* 4H-silicon carbide, interstitial chlorine, 4H polytype, +1 charge state, defect concentration 1×10²⁰ cm⁻³, free-carrier scattering neglected, directionally averaged: HSE06 (partly with r2SCAN force constants) + T-matrix and Boltzmann transport (remark: the same calculation in r2SCAN missed its lab check on dopants that give free carriers; the defect's scattering is probably a little low) κph at room temperature for a 20 nm phonon-boundary scattering length 25.7 W/m-K, κph at room temperature for a 100 nm phonon-boundary scattering length 55.4 W/m-K, κph at room temperature for a 1000 nm phonon-boundary scattering length 102 W/m-K
* wurtzite gallium nitride (space group P6₃mc), lanthanum on the gallium site, defect charge +1, spin moment 1 μB, n_def = 1×10²⁰ cm⁻³, scattering by free carriers excluded, direction-averaged: HSE06 (partly with r2SCAN force constants) + T-matrix and Boltzmann transport (remark: the same calculation in r2SCAN missed its lab check on dopants that give free carriers; the defect's scattering is probably a little low; leaves out scattering by the defect's spin or reorientation; rough, as its electronic state depends on the k-points) lattice thermal conductivity at room temperature with defect scattering from force-constant changes only 84.7 W/m-K